Calculations on the (11-20) surface of RbNiBr3 (P63/mmc) (7.2 Å film) with PBEsol (remark: not the ground state) yield a surface formation energy of 0.1 J/m².